DFT-PBE predicts that a freestanding sheet of SnS₂ has an electron affinity (EA) of 5.2 eV.
DFT-PBEsol predicts that the (0001) surface of CaSnO3 in R-3 (10.2 Å film) has an electron affinity (EA) of 1.4 eV.
DFT (LDA) gives the (11-20) surface of PbSnSSe in R3m (8.4 Å film) an electron affinity (EA) of 3.7 eV.
HSE06@PBE gives the (010) surface of NaBiS2 in Fdd2 (8.7 Å film) an electron affinity (EA) of 3.7 eV.